* face-centered cubic palladium, (110)-oriented surface, 11.0 Å thin film: vdW-DF-C09 work function φ 4.81 eV [observed: work function = 5.07 eV (single crystal, (110) face, recommended from several methods)]
* Sb4SeS5 in Cm: PBEsol+D3 mean atomic volume 23.6 Å³ per atom
* CaHfPt2 in Amm2: LDA formation energy -0.88 eV atom⁻¹
* rock-salt lead selenide in Fm-3m, (110)-oriented surface, 8.8 Å thin film: rVV10 E<sub>vac</sub> − E<sub>VBM</sub> 4.81 eV
* NiRuHf<sub>2</sub> in P4/mmm: PET-OMat-S (machine-learned potential) lowest optical-branch frequency at the BZ center (negative for an imaginary mode) 78.10 1/cm
* In2GaAs2Sb in Imm2: PBEsol mean atomic volume 29.0 Å³ per atom
* Al<sub>4</sub>GaIn<sub>5</sub>P<sub>4</sub>As<sub>6</sub> in Pm: PET-OMAD-S (machine-learned potential) bulk modulus B 64 GPa
* cobalt distannide in I4/mcm, (101)-oriented surface, 10.2 Å thin film: r2SCAN+rVV10 surface energy γ 1.02 J m-2
* HgCdSeTe in P3m1, (11-20)-oriented surface, 9.1 Å thin film: r2SCAN calculated energy gap 1.43 eV
* Re<sub>3</sub>VZrHf in P6<sub>3</sub>mc: PBE formation energy -0.40 eV atom⁻¹
* YSi<sub>2</sub>TaO<sub>8</sub> in I-4, neutral Va<sub>O</sub> defect (site 1 of 2), 24-atom cell, μ<sub>i</sub> = μ<sub>i</sub>(pure element): PBEsol formation energy E<sub>f</sub> 5.63 eV
* Ta4WC5 in Immm, (010) surface, 6.6 Å film: PBE (remark: doubtful: it includes the strain energy of another functional's geometry) surface energy γ 1.55 J m-2
* NiPtSi<sub>2</sub> in Pmn2<sub>1</sub>, (100)-oriented surface, 7.0 Å thin film: PW91 electronic DOS in a window of about ±0.2 eV centered on the Fermi energy 0.436 states/eV per atom
* 1T-titanium diselenide, 2D form, 2-layer-thick film: PBEsol electronic DOS in a window of about ±0.2 eV centered on the Fermi energy 0.295 states/eV per atom
* ordered HfTe<sub>0.5</sub>Se<sub>1.5</sub> in P3m1: PBE+D3(BJ) mean atomic volume 25.2 Å³ per atom
* sodium hexafluoroarsenate, (001) thin film, thickness t ≈ 8 Å (ordered-cell indices): HSE06 electron affinity 3.99 eV
* NiCo<sub>2</sub>Si<sub>6</sub> in P-3m1, (10-10)-oriented surface, 6.5 Å thin film: PBEsol ⟨d<sub>NN</sub>⟩ 2.264 Å, slab thickness between the outermost nuclei 5.351 Å, minimum nearest-neighbour distance 2.249 Å
* InGaSeTe, sheet: PBEsol unit-cell edge length a 4.008 Å, height difference Δz between the highest and lowest atoms 5.204 Å
* SiSn in P63mc, (11-20) surface, 4.2 Å film, hydrogen-capped: HSE06@PBE calculated minimum direct band gap 3.651 eV
* CaZn2As2 in P-3m1, Al substituting for Zn, 1 in 12: PBE calculated energy gap between occupied and unoccupied states 0.000 eV
* CoYC<sub>2</sub> in Amm2, (010)-oriented surface, 4.5 Å thin film: r2SCAN (remark: doubtful) electronic DOS in a window of about ±0.2 eV centered on the Fermi energy 0.243 states/eV per atom
* GaIn<sub>4</sub>BP<sub>3</sub>As<sub>3</sub> in Cm: PET-MAD-S 1.6 (machine-learned potential) mean atomic volume 23.2 Å³ per atom
* CuAl in C2/m, neutral Cu<sub>Al</sub> defect, cell size N<sub>atoms</sub> = 36: PBE+D3(BJ) (remark: doubtful) electronic DOS in a window of about ±0.4 eV centered on the Fermi energy 0.331 states/eV per atom
* DyTaO4 in P2/c: MACE-MPA-0 (machine-learned potential) (remark: not the ground state) bulk modulus B 139 GPa